{"formula": "Sc3Te2S2", "sg": "C2/m", "xc": "r²SCAN", "lattice vibrational free energy at 50 K [meV atom⁻¹]": 33, "lattice vibrational free energy at 100 K [meV atom⁻¹]": 29, "lattice vibrational free energy at 200 K [meV atom⁻¹]": 12, "lattice vibrational free energy at 298 K [meV atom⁻¹]": -17, "lattice vibrational free energy at 600 K [meV atom⁻¹]": -146, "lattice vibrational free energy at 1000 K [meV atom⁻¹]": -377}
{"formula": "BaIn2Se4", "sg": "I422", "xc": "r²SCAN+rVV10", "lattice vibrational free energy at 50 K [meV atom⁻¹]": 21, "lattice vibrational free energy at 100 K [meV atom⁻¹]": 14, "lattice vibrational free energy at 200 K [meV atom⁻¹]": -13, "lattice vibrational free energy at 298 K [meV atom⁻¹]": -52, "lattice vibrational free energy at 600 K [meV atom⁻¹]": -215, "lattice vibrational free energy at 1000 K [meV atom⁻¹]": -492}